With r2SCAN, we obtain for an In atom (neighbours O at 2.08, 2.17, 2.35 and 2.48 Å; nearest metal Ga at 2.97 Å; 1.99 Å from the defect) with the most spin in its sphere at an O vacancy holding one H (charge 0; as H on metal; the missing O was bonded to 1 In, 1 Ga and 1 Zn; nearest metals Ga at 1.8 Å, In at 2.0 Å, Zn at 2.5 Å, Zn at 2.8 Å and Ga at 3.6 Å) in amorphous InGaZnO4 (remark: a learned potential made the glass; it may ionize in a larger cell; this form is never the stable one in HSE06) a net s spin on the atom (in its PAW sphere) of 0.177 electrons, a net p spin on the atom (in its PAW sphere) of 0.071 electrons and a net d spin on the atom (in its PAW sphere) of 0.007 electrons.